DFT results

KAg2TlSe2 (P-3m1) / PET-OMat-S (machine-learned potential) / single-crystal elastic constant C44 10.75 GPa / Poisson's ratio ν_H in the Hill approximation 0.293 / longitudinal sound speed in the polycrystalline material 2.749 km/s / transverse sound velocity v_t of the polycrystalline aggregate 1.489 km/s / elastic Debye temperature θ_D 162.9 K
Ce2CuRh5B2 (I4/mmm) / MACE-MPA-0 (machine-learned potential) / single-crystal elastic constant C44 29.30 GPa / Poisson's ratio ν_H in the Hill approximation 0.374 / longitudinal sound speed in the polycrystalline material 4.945 km/s / transverse sound velocity v_t of the polycrystalline aggregate 2.221 km/s / elastic Debye temperature θ_D 302.4 K